Calculated properties

r2SCAN+rVV10 gives BaGeP in Pmma an interband imaginary permittivity ε″ at 0.5 eV of 5.1, an interband imaginary permittivity ε″ at 0.75 eV of 6.0, an interband imaginary permittivity ε″ at 1 eV of 7.5, an interband imaginary permittivity ε″ at 1.25 eV of 7.5, an interband imaginary permittivity ε″ at 1.5 eV of 6.2 and an interband imaginary permittivity ε″ at 2 eV of 7.8.

r2SCAN predicts that MnCo2Zn in P4/mmm has a Re(ε) at 633 nm of 2.1 and an Im(ε) at 633 nm of 24.

r2SCAN gives Zr5AlSn3 in P63/mcm (remark: metallic, and in good metals electrons carry most of the heat) a Wiedemann–Franz electronic thermal conductivity at room temperature of 11 W m⁻¹ K⁻¹, a ratio of bulk modulus to shear modulus of 1.54, a longitudinal sound velocity vL of 5.41 km s⁻¹, a transverse elastic wave velocity vt of 3.19 km s⁻¹, a Debye-averaged speed of sound of 3.54 km s⁻¹, a Debye temperature θD of 379 K and a minimum phonon thermal conductivity of 0.85 W m⁻¹ K⁻¹.

r2SCAN+rVV10 predicts that Cs2Li2HfTe4 in C222 has a Te 5p-band center vs. VBM (occupied states) of -1.58 eV.